Calculated properties

Compound	Symmetry	System	Theory	Remark	Result
hydroxylated hexagonal La$_2$O$_3$(0001) with a surface OH concentration of 10.0 × 10¹⁴ cm⁻²	-	C atom (in C9H24HfN3; bonded to 2 H, N and C; one of 3 alike) of the adsorbed product of the step O-H* + Hf(NEtMe)4 → O-Hf(NEtMe)3* + HNEtMe, adsorbed at a surface density of 0.83 × 10¹⁴ per cm²	r²SCAN ΔSCF on r²SCAN+rVV10 geometries	not checked against measurements; one of several forms of this termination; the surface is metastable, as it has a lower form; the product may have lower forms; a little less sure, as it converged slowly	C 1s binding energy shift relative to C bonded to 2 H, N and C in gas-phase Hf(NEtMe)4 -1.41 eV; final-state part of the C 1s CLS vs. C bonded to 2 H, N and C in gas-phase TEMAH -0.95 eV
cleavage of CH$_3$ from Si(CH$_3$)$_3$(OC(CF$_3$)(CHC(CF$_3$)(O))) to form Si(CH$_3$)$_2$(OC(CF$_3$)(CHC(CF$_3$)(O))) on Cu(111) (reactant and both products adsorbed)	-	-	r²SCAN+rVV10//rev-vdW-DF2	not checked against measurements	ΔE of reaction with adsorbates at infinite separation 0.51 eV
gas-phase reaction MoOCl4 + Si(OSiH3)3 → MoCl4 + Si(O)(OSiH3)3	-	second reactant: a molecular model of an E′ centre, which is a threefold Si with an unpaired electron; surface modeled: silica	ωB97X-D3(BJ)	the pair has a much lower bound form, so the molecule may stay on the site instead	298 K reaction entropy at 1 bar 24.2 J/(mol K)
β-Ga2O3	C2/m	Be on Ga's site next to Be on Ga's site, charge -1, spin 1/2, on the Ga site with 4 O at a mean 1.84 Å and the Ga site with 4 O at a mean 1.84 Å, about Cs symmetry, nucleus: Ga with 6 O at 1.92 to 2.12 Å, 2.12 Å from the atom with the most spin	PBEsol on HSE06 geometries	-	integrated spin magnetization in the atom's Voronoi volume -0.006 electrons
c-BAs	-	Bi atom occupying a B lattice site, M$_{tot}$ = 0 μ_B at q = +2, M$_{tot}$ = 1 μ_B at q = +1	r²SCAN	such energies were too low in their lab check	vertical emission energy for radiative electron capture at charge state +2 1.04 eV; vertical photoionization energy for electron emission from charge state +1 1.19 eV; vertical emission energy for radiative capture of a hole by the defect in charge state +1 0.18 eV; vertical absorption energy for exciting a valence band electron to the defect at charge +2 0.34 eV
zincblende GaAs	F$\bar{4}$3m	Mo atom occupying a Ga lattice site, lowest-energy configuration for each charge state	r²SCAN	-	relaxation volume of the defect with charge +1, electron chemical potential at the VBM 5.4 Å^3; Ω$_{rel}$ for q = +1 with E$_F$ at the conduction-band minimum 23.1 Å^3; dE_f/dε_∥ ((001) biaxial strain, tension positive, charge state +1, E$_F$ = E$_{VBM}$) -28 meV/%; linear coefficient of E$_f$(ε) for uniaxial stress in the [110] direction, ε > 0 in tension, charge state +1, ε$_F$ at the VBM -14 meV/%
B/P co-doped amorphous silica (3 B and 2 P per 14 Si, Si$_{28}$B$_6$P$_4$O$_{75}$ supercell)	-	reaction P-O + HCl → P-Cl + H-O of one molecule with one P-O bond, P–O scission at a site chosen as representative, 1.56 Å bond, target P bound to 4 O, leaving-group O shared by 1 P and 1 Si with a bridging angle of 138°	r²SCAN+rVV10	not checked against measurements; the glass is a bond-switching model	E(pre-reaction complex) − E(empty glass) − E(free molecule) -0.44 eV
Br/Si(100)-(2×1) (1 ML, one Br per dimer atom)	-	C atom (in CH3; bonded to 3 H, and to Si of the surface) of reacted InMe3 (split into C2H6BrIn (with Br from the slab, with no bond to the surface) and CH3 (on Si)), adsorbed at a surface density of 0.85 × 10¹⁴ per cm²	r²SCAN on r²SCAN+rVV10 geometries	other products may be lower	Bader effective charge of carbon in the ground state -0.73 e; Q$_{Bader}$ of C (final state, incl. core-hole charge) -1.46 e; Bader electrons gained by the adsorbate upon core-hole creation (overestimates the charge transfer) 0.31
Mo monomer at a close-packed step on Pt(100)	-	-	r²SCAN+rVV10	this method missed its lab check on barriers; the adatom is metastable, as it's lower once it enters or rearranges the surface; it may sink or react before it hops; a lower route may have been missed; functionals disagree on its spin	exchange barrier for interlayer transport down the step, measured from the upper-edge site 0.258 eV
a-GaZnO (Ga:Zn = 2:1)	-	Ga atom (bonded to 4 O; 3.09 Å from the defect) at an O vacancy (charge +2; the missing O was bonded to 2 Ga and 1 Zn; nearest metals Ga at 2.0 Å, Ga at 2.3 Å, Zn at 2.5 Å, Ga at 3.1 Å and Ga at 3.4 Å)	LAK on r²SCAN geometries	such values missed their lab check; a learned potential made the glass; includes a lasting rearrangement of the glass; the sign means little, as η is near 1	⁷¹Ga QCC (C_Q) -9.0 MHz
hydroxylated α-cristobalite SiO$_2$(101) (single silanols, 4.9 OH/nm²)	-	reaction O-InMe2* + H2O2 → O-InMe(OMe)* + H2O (oxidant's insertion; following O-H* + InMe3 → O-InMe2* + CH4; the grafted In is bonded to one O and one OH of the surface), 1.63 nm² supercell	transition-state theory on HSE06-D3(BJ)//r²SCAN+rVV10 with a ωB97M-V cluster correction	not checked against measurements; a higher saddle may lie on the way; other bonds change too	log10 of the pseudo-first-order rate constant (s⁻¹) for reaction of a free site with the gas at 1 Torr and 100 °C -8.6; log10 of the pseudo-first-order rate constant (s⁻¹) for reaction of a free site with the gas at 1 Torr and 200 °C -6.5; log10 of the pseudo-first-order rate constant (s⁻¹) for reaction of a free site with the gas at 1 Torr and 300 °C -5.1; log10 of the pseudo-first-order rate constant (s⁻¹) for reaction of a free site with the gas at 1 Torr and 400 °C -4.0; log10(k$_f$/s⁻¹) at 100 °C starting from the adsorbed pre-reaction complex -7.2; log10(k$_f$/s⁻¹) at 200 °C starting from the adsorbed pre-reaction complex -2.8
the reaction Cu(cyclo[CH2CH2CHCHCH2CHCHCH])* → Cu* + cyclo[CH2CH2CHCHCH2CHCHCH]* on Al/Cu-terminated η2-CuAl(001) (axes b < c < a)	-	-	r²SCAN+rVV10//rev-vdW-DF2	this method puts whole depositions too far uphill	ΔE of reaction with adsorbates at infinite separation 0.28 eV